1. Pd6Ni2AuSn3 (space group C2/m): r²SCAN mean distance from the Au site to its 12 nearest neighbours 2.836 Å
2. Hg2Zn3Se2STe2 (space group P1), P1 order with 54% unlike pairs: GGA-PBEsol volume 26.2 Å³ per atom
3. MoNi7 (space group P-6m2), -1% biaxial strain in the (0001) plane: EAM (force field) energy relative to the unstrained cell 2.850 meV/atom, mean in-plane stress, positive in tension -4.074 GPa
4. BeHg2ZnTe4 (space group R3m): GW (G₀W₀@r²SCAN) theoretical smallest direct gap 1.061 eV
5. Na2ZnBr4 (space group Cmmm), +2% biaxial strain in the (001) plane, other dimensions held: HSE06 mean distance to the nearest neighbour 2.751 Å, shortest distance from Br to its first shell of neighbours 2.640 Å, longest distance from Br to its first shell of neighbours 3.014 Å
6. Mg2GeO4 (space group C2/m): TPSS mean electron effective mass 0.31 electron masses
7. scheelite SrWO4 (space group I41/a), +3% uniaxial strain along [110]: GGA-PBEsol energy relative to the unstrained cell 3.316 meV/atom, uniaxial stress, positive in tension 2.465 GPa
8. Cd3AlGa2Bi3Te3 (space group Cc): PET-MAD-S 1.6 (machine-learned potential) shear modulus (Hill average) 18.93 GPa, Young's modulus (Hill average) 48.97 GPa, highest zone-centre vibration of the computed cell 288.4 cm⁻¹, energy relative to the Cm order with 67% unlike pairs -0.349 meV/atom, Poisson's ratio (Hill average) 0.294, longitudinal speed of sound in a polycrystal 3.229 km/s